Simulation summary

crystal & symmetry & case & method & result \\
\hline
zircon-type YCrO₄ (100) & - & terminated by O over YCrO₂ & r2SCAN & outer atoms move out from slab middle (O) -0.04 Å \\
Y0.25Ca0.75PtGe2 & Immm & random alloy & r2SCAN & mixing energy -1.9 meV/atom; interaction parameter -0.041 eV per shared site; density 8.32 g/cm³; volume above Vegard's law 0.0 % \\